[GGA-PBEsol] RhYGe (space group Pnma), (110) surface plane, 3.6 Å slab: average DOS within approximately ±0.2 eV of the Fermi level = 0.879 states/eV per atom
[r²SCAN] Ni4Pt3 (space group R-3m), (11-20) surface plane, 5.3 Å slab: average DOS within approximately ±0.2 eV of the Fermi level = 0.989 states/eV per atom, spin polarisation near the Fermi level = -33.41 %, maximum spin magnetic moment on a single atom = 1.112 Bohr magnetons
[optB86b-vdW] NiZrSi (space group I4/mmm), (001) surface plane, 19.4 Å slab: average DOS within approximately ±0.2 eV of the Fermi level = 0.678 states/eV per atom
[HSE06] Pd2YMg (space group P4/mmm), (110) surface plane, 4.8 Å slab: average DOS within approximately ±0.2 eV of the Fermi level = 0.420 states/eV per atom
[GGA-PBEsol] BiAu4Pd5 (space group P4/mmm), (110) surface plane, 9.5 Å slab: average DOS within approximately ±0.2 eV of the Fermi level = 0.612 states/eV per atom
[GGA-PBEsol] Rh6Zr5Sc (space group Cmmm), (010) surface plane, 20.7 Å slab: average DOS within approximately ±0.2 eV of the Fermi level = 0.774 states/eV per atom
[r2SCAN+SOC] NbTa2Sc3C6 (space group C2/m), (010) surface plane, 9.5 Å slab: average DOS within approximately ±0.2 eV of the Fermi level = 0.168 states/eV per atom
[r2SCAN+SOC] NbHf3VC5 (space group Imm2): average DOS within approximately ±0.2 eV of the Fermi level = 0.292 states/eV per atom
[r²SCAN] 1T-TiSSe (space group P3m1), nanosheet, 1L: average DOS within approximately ±0.2 eV of the Fermi level = 0.235 states/eV per atom
[r2SCAN+SOC] Ga2PdLaSi (space group Imm2), (100) surface plane, 4.2 Å slab: average DOS within approximately ±0.2 eV of the Fermi level = 0.508 states/eV per atom
[LDA] LaAuGaAl2 (space group Imm2), (100) surface, 4.3 Å film (remark: doubtful): average DOS within approximately ±0.2 eV of the Fermi level = 0.614 states/eV per atom
[r²SCAN] Zn2AuMg3 (space group P4/mmm), (110) surface plane, 9.3 Å slab (remark: doubtful): average DOS within approximately ±0.2 eV of the Fermi level = 0.342 states/eV per atom
[LDA] AuPt2Fe (space group P4/mmm), (110) surface plane, 3.9 Å slab: average DOS within approximately ±0.2 eV of the Fermi level = 0.982 states/eV per atom, spin polarisation near the Fermi level = -39.11 %, maximum spin magnetic moment on a single atom = 3.087 Bohr magnetons
[HSE06] RhZnLaGe2 (space group I-4m2), (100) surface plane, 4.2 Å slab (remark: doubtful): average DOS within approximately ±0.2 eV of the Fermi level = 0.577 states/eV per atom
[GGA-PBEsol] PtPdZn4, (100) film, about 8 Å thick (on the ordered crystal's own axes): average DOS within approximately ±0.2 eV of the Fermi level = 0.311 states/eV per atom
[SG4] AlCd2AgO4 (space group I-42m): average DOS within approximately ±0.2 eV of the Fermi level = 0.189 states/eV per atom
[LDA] PdCoTiZr (space group P4mm): average DOS within approximately ±0.2 eV of the Fermi level = 0.874 states/eV per atom, average vF = 2.892 10⁵ m/s
[r2SCAN+SOC] Ta4NbW (space group P4/mmm), (101) surface, 9.3 Å film: average DOS within approximately ±0.2 eV of the Fermi level = 1.100 states/eV per atom
[r²SCAN] Pt2Se3Te (space group P21/m), nanosheet, 3 monolayers: average DOS within approximately ±0.2 eV of the Fermi level = 0.228 states/eV per atom
[r2SCAN+SOC] PdMg2 (space group I4/mcm), (101) surface plane, 8.4 Å slab: average DOS within approximately ±0.2 eV of the Fermi level = 0.359 states/eV per atom
[GGA-PBEsol] AlGa2Co3 (space group P4/mmm), (110) surface plane, 6.0 Å slab: average DOS within approximately ±0.2 eV of the Fermi level = 0.961 states/eV per atom
[r²SCAN] Cu5Ni6Ta (space group P2/m), (001) surface plane, 18.4 Å slab: average DOS within approximately ±0.2 eV of the Fermi level = 0.554 states/eV per atom
[OFR2] CrV (space group Imma), (110) surface plane, 5.8 Å slab: average DOS within approximately ±0.2 eV of the Fermi level = 1.196 states/eV per atom
[HSE06] Ag2CaSr, (110)-oriented film, thickness ≈ 11 Å, Mg substituted for the outermost Ca (remark: doubtful): average DOS within approximately ±0.2 eV of the Fermi level = 0.400 states/eV per atom